Simulation summary

A free-standing 2D crystal of germanium(II) sulfide (GeS) was studied in DFT-HSE06, where its lattice constant a equals 3.449 Å and its height between the outermost atoms equals 1.338 Å.